{"formula": "1T-HfS2", "sg": "P-3m1", "case": "interstitial S (S_i)", "xc": "r2SCAN+rVV10 with HSE06 band edges", "E(+1/+2) - E_VBM [eV]": 0.06, "E_CBM - E(+1/+2) [eV]": 1.80, "E(0/+1) - E_VBM [eV]": 0.17, "E_CBM - E(0/+1) [eV]": 1.69}
{"formula": "BiInS3", "sg": "Pnma", "case": "S on In's site", "xc": "DD-RSH-CAM", "remark": "further charges may be stable", "E(−1/+1) - E_VBM [eV]": 1.47, "E_CBM - E(−1/+1) [eV]": 0.82}
{"formula": "brannerite-type V2MgO6", "case": "vanadium on the Mg site", "xc": "r2SCAN with HSE06 band edges", "E(+1/+2) - E_VBM [eV]": 2.02, "E_CBM - E(+1/+2) [eV]": 2.13, "E(0/+1) - E_VBM [eV]": 3.00, "E_CBM - E(0/+1) [eV]": 1.15}
{"formula": "Y2C3O9", "sg": "I2_13", "case": "O vacancy (VO)", "xc": "DFT-HSE06", "E(−2/−1) - E_VBM [eV]": 6.99, "E_CBM - E(−2/−1) [eV]": 0.74}